Calculations on one N2 molecule in As₂Se₃ in the amorphous state (site of lowest insertion energy in one supercell, nearest atom of the unperturbed glass 2.8 Å from its center, tightest contact N–As 3.12 Å) with PBE0-D3(BJ) on r2SCAN+rVV10 geometries (remark: not checked against measurements; a learned potential made the glass) yield a solution energy E_sol (gas-phase reference, negative = bound) of -0.19 eV.